First-principles data

formula; functional; remark; reaction energy (each species adsorbed separately) [eV]
BF2* dissociation to BF* + F* at the (100) surface of iridium; RPBE//rev-vdW-DF2; not checked against measurements; 0.33